DFT results

Compound, Space group, Theory, Result
K2CeBr4Cl2, C2/m, r2SCAN+rVV10, electron density of states mass 40 m_e; effective density of conduction states at 300 K 6.4e+21 per cm³; distance to the next conduction band 0.18 eV; hole mass 1.7 m_e; hole density of states mass 3.5 m_e; effective density of valence states at 300 K 1.6e+20 per cm³
Cr2PaNpO8, C2, r2SCAN+U, electron density of states mass 13 m_e; effective density of conduction states at 300 K 1.2e+21 per cm³; distance to the next conduction band of its spin 0.09 eV; distance to the conduction bottom of the other spin 0.57 eV; hole mass 2.9 m_e; hole density of states mass 1.7 m_e
Ca3SiN3H, C2/c, DFT-r2SCAN, electron density of states mass 2.6 m_e; effective density of conduction states at 300 K 1.1e+20 per cm³; distance to the next conduction band 0.00 eV; hole mass 5.3 m_e; hole density of states mass 6.5 m_e; effective density of valence states at 300 K 4.2e+20 per cm³
TlCdRhCl6, P312, r2SCAN+rVV10, electron density of states mass 2.2 m_e; effective density of conduction states at 300 K 7.9e+19 per cm³; distance to the next conduction band 0.37 eV; hole mass 2.6 m_e; hole density of states mass 5.0 m_e; effective density of valence states at 300 K 2.8e+20 per cm³
Ce2HfSe5, Pnma, DFT-r2SCAN, electron density of states mass 0.66 m_e; effective density of conduction states at 300 K 1.3e+19 per cm³; distance to the next conduction band of its spin 0.12 eV; distance to the conduction bottom of the other spin 0.27 eV; hole mass 13 m_e; hole density of states mass 5.4 m_e
ZnScAlO4, Imma, DFT-r2SCAN, electron density of states mass 0.40 m_e; effective density of conduction states at 300 K 6.3e+18 per cm³; distance to the next conduction band 0.75 eV; hole mass 2.0 m_e; hole density of states mass 4.1 m_e; effective density of valence states at 300 K 2.1e+20 per cm³
Rb3Dy2YS6, C2/m, r2SCAN+rVV10, electron density of states mass 1.3 m_e; effective density of conduction states at 300 K 3.9e+19 per cm³; distance to the next conduction band 0.49 eV; hole mass 0.92 m_e; hole density of states mass 1.8 m_e; effective density of valence states at 300 K 5.9e+19 per cm³
Ra2SnO4, I4/mmm, DFT-r2SCAN, electron density of states mass 0.32 m_e; effective density of conduction states at 300 K 4.5e+18 per cm³; distance to the next conduction band 1.48 eV; hole mass 1.7 m_e; hole density of states mass 4.2 m_e; effective density of valence states at 300 K 2.1e+20 per cm³
CsRb3Mg2Sn2, Pm, DFT-r2SCAN, electron density of states mass 0.29 m_e; effective density of conduction states at 300 K 3.8e+18 per cm³; distance to the next conduction band 0.13 eV; hole mass 1.8 m_e; hole density of states mass 2.8 m_e; effective density of valence states at 300 K 1.2e+20 per cm³
Rb2BeTe2, Ibam, r2SCAN+rVV10, electron density of states mass 1.1 m_e; effective density of conduction states at 300 K 2.9e+19 per cm³; distance to the next conduction band 0.33 eV; hole mass 1.5 m_e; hole density of states mass 1.9 m_e; effective density of valence states at 300 K 6.5e+19 per cm³
HfZrIr2As2, Pm, DFT-r2SCAN, electron density of states mass 0.062 m_e; effective density of conduction states at 300 K 3.8e+17 per cm³; distance to the next conduction band 1.27 eV; hole mass 0.45 m_e; hole density of states mass 1.6 m_e; effective density of valence states at 300 K 4.9e+19 per cm³
NaCaAs, Pnma, DFT-r2SCAN, electron density of states mass 0.24 m_e; effective density of conduction states at 300 K 2.9e+18 per cm³; distance to the next conduction band 0.17 eV; hole mass 0.80 m_e; hole density of states mass 1.3 m_e; effective density of valence states at 300 K 3.9e+19 per cm³
C14H12BBrN2O2, C2/m, r2SCAN+rVV10, electron density of states mass 14 m_e; effective density of conduction states at 300 K 1.3e+21 per cm³; distance to the next conduction band 0.49 eV; hole mass 5.0 m_e; hole density of states mass 8.3 m_e; effective density of valence states at 300 K 6e+20 per cm³
C5H14AsNO4, P2_1, r2SCAN+rVV10, electron density of states mass 1.3 m_e; effective density of conduction states at 300 K 3.7e+19 per cm³; distance to the next conduction band 1.29 eV; hole mass 20 m_e; hole density of states mass 12 m_e; effective density of valence states at 300 K 1.1e+21 per cm³
K2Hg3Ge2Se8, Aea2, r2SCAN+rVV10, electron density of states mass 0.31 m_e; effective density of conduction states at 300 K 4.4e+18 per cm³; distance to the next conduction band 0.56 eV; hole mass 0.77 m_e; hole density of states mass 0.73 m_e; effective density of valence states at 300 K 1.6e+19 per cm³
C18H16F4N2, P-1, r2SCAN+rVV10, electron density of states mass 7.1 m_e; effective density of conduction states at 300 K 4.8e+20 per cm³; distance to the next conduction band 0.04 eV; hole mass 5.6 m_e; hole density of states mass 6.1 m_e; effective density of valence states at 300 K 3.7e+20 per cm³